crystal, space group, system, method, result
Cr₂Pd₂C (101̄1), R3̄m, film 4.8 angstroms in thickness, HSE06 hybrid DFT, density of states within about 0.2 eV of the Fermi level 0.311 states/eV per atom; spin polarisation near the Fermi level 69.23 %; largest spin moment on one atom 3.098 μB
PtPd5, C2/m, "(100) surface, 9.0 Å film", optPBE-vdW, density of states within about 0.2 eV of the Fermi level 2.167 states/eV per atom
Nb5W3, P4/mmm, "(110) surface, 9.1 Å film", r2SCAN meta-GGA, density of states within about 0.2 eV of the Fermi level 0.936 states/eV per atom
Nb₂WMo, F4̄3m, -, r2SCAN meta-GGA, density of states within about 0.2 eV of the Fermi level 0.631 states/eV per atom; mean Fermi velocity 7.553 10⁵ m/s
Ta₃Ag₂, I4/mmm, -, DFT (PBEsol), density of states within about 0.2 eV of the Fermi level 0.587 states/eV per atom; shear modulus (Hill average) 73.73 GPa; Young's modulus (Hill average) 194.7 GPa; elastic constant C11 248.5 GPa; elastic constant C12 167.4 GPa; elastic constant C13 137.2 GPa
Ti₂Rh₃, -, "(001)-cut slab, thickness t ≈ 8 Å", WC, density of states within about 0.2 eV of the Fermi level 1.000 states/eV per atom
Rh₇Al₃ (100), C2/m, film 12.8 angstroms in thickness, r2SCAN meta-GGA, density of states within about 0.2 eV of the Fermi level 0.926 states/eV per atom
CaCu₂Si, P6₃/mmc, -, WC, density of states within about 0.2 eV of the Fermi level 0.367 states/eV per atom